First-principles data

We ran DFT (r2SCAN) on Ag2In2Te3Se (C2) and found that its bulk modulus K is 44 GPa.
We ran DFT (LDA) on MoRh2Zn (P4/mmm, No. 123) and found that its bulk modulus K is 260 GPa.
When Nb5B2P (I4/mcm, No. 140) is calculated with DFT-PBEsol, the bulk modulus K is 245 GPa.
We ran DFT-PBEsol on Au2GeSb (Pmmn, No. 59) and found that its bulk modulus K is 101 GPa.
When TlInCl6 (C2, No. 5) is calculated with HSE06+D3, the bulk modulus K is 9 GPa.
We ran PET-OMat-S+D3(BJ) (machine-learned potential) on RbPt2Se2S (C2/m) and found that its bulk modulus K is 32 GPa.
When YScCSe (R3m, No. 160) is calculated with DFT-PBEsol, the bulk modulus K is 111 GPa.
When Hf4AuZnC2 (P-6m2, No. 187) is calculated with DFT-PBEsol, the bulk modulus K is 149 GPa.
We ran PET-MAD-S 1.6 (machine-learned potential) on HfTiCu (P4/nmm, No. 129) and found that its bulk modulus K is 113 GPa.
We ran DFT-PBEsol on HgZn4S3Se2 (Imm2) and found that its bulk modulus K is 69 GPa.
When CaAgGe2 (Pnma, No. 62) is calculated with DFT-PBEsol, the bulk modulus K is 60 GPa.
When CsLiTeBr2Cl4 (C2, No. 5) is calculated with SevenNet-l3i5+D3(BJ) (machine-learned potential), the bulk modulus K is 12 GPa.
When monteponite (cadmium(II) oxide) is calculated with PET-OMat-S (machine-learned potential), the bulk modulus K is 123 GPa. In the lab, it shows a bulk modulus of 140 GPa.
When Sc3Au2CuZn3 (P-62m, No. 189) is calculated with DFT-PBEsol, the bulk modulus K is 108 GPa.
When Nb3Te (Pm-3n) is calculated with DFT-PBEsol, the bulk modulus K is 183 GPa.
When Hf2ZrC2N (Cm, No. 8) is calculated with SevenNet-l3i5 (machine-learned potential), the bulk modulus K is 235 GPa.